DFT results

Calculations on AgCuAl₂Te₄ (I4̄2m, no. 121) with SOGGA yield an electron effective mass m* of 0.10 m0.
Calculations on NaLiSeO₄ (I4̄, no. 82) with r2SCAN yield an electron effective mass m* of 0.66 m0.
With PBEsol, we obtain for Rb₃Tl₂AgO₂S (P4̄m2, no. 115) an electron effective mass m* of 0.78 m0.
With r²SCAN+D3(BJ)-ATM, we obtain for a freestanding sheet of CuSe₂Cl (P2₁/c, no. 14) (2 layers) an electron effective mass m* of 1.13 m0.
With LDA, we obtain for RhSeI (P2₁/m, no. 11) (remark: doubtful: it relaxed to a cell whose proportions differ from the given one's by over 8%) an electron effective mass m* of 0.28 m0.
With PBEsol, we obtain for Sn2GeSiO8 (Imm2) an electron effective mass m* of 0.24 m0.
Calculations on Ca₄Bi₃SbO₁₄ (C2/m, no. 12) with r2SCAN yield an electron effective mass m* of 0.32 m0.
Calculations on SrAs2Se3S (P1) with PBEsol yield an electron effective mass m* of 0.23 m0.